Within r²SCAN, tetragonal MnCoAl(210) [P42/mnm, tetragonal] is found to have a surface energy of 2.1 J/m^2. Within r²SCAN, hexagonal Ca5Cr3O13(11-21) [P63/m, hexagonal] is found to have a surface energy of 0.6 J/m^2. Within r²SCAN, Sr3MoTe5 [P-62m] is found to have a net spin moment of 0.0 μB/atom. Within r2SCAN+rVV10, NiAs-type CoSe [P63/mmc] is found to have a formation energy per atom of -0.2 eV per atom. Experimentally, it has a formation enthalpy of -14.6 kcal/mol (298 K). Within PBEsol+DMFT at 600 K with a fixed double counting, LiMnPo2 [Pnnm] (double counting: fixed, kelvin: 600) is found to have a spectral weight on magnetic ions normalised to the total at the poorer edge of the DMFT energy gap, assigned 0 if there is no gap or a broad band sets it of 0.00 %. Within r²SCAN, orthorhombic LiBe3BO5 [Pmn21, orthorhombic] is found to have a net spin moment of 0.0 μB/atom. Within r²SCAN, Mn3CoAl10 [P63/mmc] is found to have a bulk modulus B0 of 110 GPa. Within r²SCAN, chalcopyrite silver gallium selenide(110) [I-42d, tetragonal] is found to have an ionization energy of 5.9 eV.